DFT-r2SCAN gives the barium iron sulfide Ba6Fe25S27 (space group #115) a mn* parallel to the (001) plane of 5.1 m_0 and an effective mass of electrons along the crystallographic c axis of 1.6 m_0.
r2SCAN+rVV10 gives the rubidium sodium silver antimonide RbNa2Ag3Sb2 (space group #166) a valence-band separation Ev1 − Ev2 of 0.00 eV.